Calculated properties

With DFT-LDA, we obtain for a (001) superlattice of rutile TiO2 and SnO2 (3 and 3 cation planes in turn, stress-free) (remark: not checked against measurements) a total energy minus that of 0.5 rutile TiO₂ and 0.5 rutile SnO₂ combined of 87.2 meV per formula unit.